* CsInSe2 [#15]: DFT (r2SCAN) mean distance from the In site to its 4 nearest neighbours 2.608 Å
* ordered In0.75Al0.25Sb [#6]: DFT (r2SCAN) mean distance from the In site to its 4 nearest neighbours 2.828 Å
* Ba3In2As4 [#12]: DFT (r2SCAN) mean distance from the In site to its 4 nearest neighbours 2.740 Å
* AlIn3P3As [#6]: DFT (r2SCAN) mean distance from the In site to its 4 nearest neighbours 2.567 Å